Computed values

## molecular O2 interstitial defect in a-InGaZnO4 cooled at a rate of 270 K ps⁻¹, at a site beside a void where it rests at charge 0 as a triplet O2 molecule, with O bonded to In at 2.60 Å, and O bonded to Zn at 2.37 Å
r2SCAN results
remark: a learned potential made the glass; not checked against measurements, and a related check on crystals missed; one site in one model
transition level below conduction band (0/-2): 0.54 eV
transition level below conduction band (0/-1): 0.71 eV
transition level below conduction band (-1/-2): 0.36 eV